When Mg2LuAg intermetallic [F-43m] (with the lattice vectors of Mg2LaAg) is calculated with LDA, the calculated band gap is 0.00 eV.